Sc$_{3}$Ru$_{2}$Al [P4/mmm]; HSE06 (remark: without LO-TO splitting); highest phonon wavenumber at q = 0 (without LO–TO splitting) 346 cm⁻¹